1. anti-CdCl2-type Cs2O, at p = 1.5 GPa: DFT-r2SCAN unit-cell edge length a 4.119 Å, unit-cell edge length c 18.93 Å, density ρ 5.048 g cm⁻³, average nearest-neighbor distance 2.819 Å, shortest bond length from O to its first coordination sphere 2.819 Å, longest O–X distance (X = first-shell neighbor) 2.819 Å [experimental value: Cs2O (anti-CdCl2 type, R-3m) at ambient pressure: a = 4.256, c = 18.99 Å (single crystal, single-crystal X-ray diffraction), density = 4.6 g/cm³ (powder, directly observed, not X-ray density)]
2. HfZr2N3 in Cm, +1.2% uniaxial strain along [001]: DFT-r2SCAN unit-cell edge length a 12.19 Å, b 3.166 Å, unit-cell edge length c 7.845 Å, density ρ 9.316 g cm⁻³, average nearest-neighbor distance 2.268 Å, shortest bond length from N to its first coordination sphere 2.253 Å